PBEsol+DMFT run on VFe₂Pt₂ (space group C2/m), +2% uniaxial strain along [010], other dimensions held finished: largest lasting moment of a d shell in the paramagnet = 1.851 μB, largest instantaneous moment of a d shell = 2.427 μB, mass enhancement of the quasiparticles = 3.273
PBEsol+DMFT run on CoAl6Ge2 (space group P-6) finished: largest lasting moment of a d shell in the paramagnet = 0.060 μB, largest instantaneous moment of a d shell = 1.306 μB, mass enhancement of the quasiparticles = 1.057
PBEsol+DMFT run on Fe₃Ru₄Si (space group I4/mmm) finished: largest lasting moment of a d shell in the paramagnet = 2.497 μB, largest instantaneous moment of a d shell = 2.756 μB
PBEsol+DMFT run on MnFeSn2 (space group P4/mmm) (remark: not the ground state) finished: largest lasting moment of a d shell in the paramagnet = 1.974 μB, largest instantaneous moment of a d shell = 2.648 μB, mass enhancement of the quasiparticles = 3.148
PBEsol+DMFT run on Mn₂MoN (space group R3m), -1% biaxial strain in the (11-20) plane finished: largest lasting moment of a d shell in the paramagnet = 1.154 μB, largest instantaneous moment of a d shell = 2.326 μB, mass enhancement of the quasiparticles = 2.009
PBEsol+DMFT run on Ti₃Cr₂N₄ (space group C2/m), at 4 GPa finished: largest lasting moment of a d shell in the paramagnet = 0.422 μB, largest instantaneous moment of a d shell = 1.986 μB, mass enhancement of the quasiparticles = 1.447
PBEsol+DMFT run on Hf₃Ti₃CoSb₂ (space group P-62m) finished: largest lasting moment of a d shell in the paramagnet = 0.235 μB, largest instantaneous moment of a d shell = 1.678 μB, mass enhancement of the quasiparticles = 1.204
PBEsol+DMFT run on BiNiO₃ (space group Imma) finished: largest lasting moment of a d shell in the paramagnet = 0.643 μB, largest instantaneous moment of a d shell = 1.386 μB, mass enhancement of the quasiparticles = 2.652
PBEsol+DMFT run on NbB₂ (space group R-3m) finished: largest lasting moment of a d shell in the paramagnet = 0.082 μB, largest instantaneous moment of a d shell = 1.678 μB, mass enhancement of the quasiparticles = 1.065
PBEsol+DMFT run on BaPtNiAl₅ (space group Imm2) finished: largest lasting moment of a d shell in the paramagnet = 0.021 μB, largest instantaneous moment of a d shell = 0.939 μB, mass enhancement of the quasiparticles = 1.026
PBEsol+DMFT run on Sc₄Mn₂Fe₂Si₃Ge (space group Pm), -3% biaxial strain in the (010) plane finished: largest lasting moment of a d shell in the paramagnet = 2.549 μB, largest instantaneous moment of a d shell = 2.994 μB
PBEsol+DMFT run on NbIrCuAl (space group P4₂/mmc) finished: largest lasting moment of a d shell in the paramagnet = 0.153 μB, largest instantaneous moment of a d shell = 1.715 μB, mass enhancement of the quasiparticles = 1.088
PBEsol+DMFT run on CoPtAs (space group P4/nmm) finished: largest lasting moment of a d shell in the paramagnet = 0.088 μB, largest instantaneous moment of a d shell = 1.374 μB, mass enhancement of the quasiparticles = 1.193
PBEsol+DMFT run on Fe₃Co₂ (space group I4/mmm) finished: largest lasting moment of a d shell in the paramagnet = 2.003 μB, largest instantaneous moment of a d shell = 2.450 μB
PBEsol+DMFT run on Ti6O (space group P-31c), +1% biaxial strain in the (0001) plane finished: largest lasting moment of a d shell in the paramagnet = 0.100 μB, largest instantaneous moment of a d shell = 1.652 μB, mass enhancement of the quasiparticles = 1.238
PBEsol+DMFT run on CrPd5Cu2 (space group I4/mmm) (remark: not the ground state) finished: largest lasting moment of a d shell in the paramagnet = 4.273 μB, largest instantaneous moment of a d shell = 4.371 μB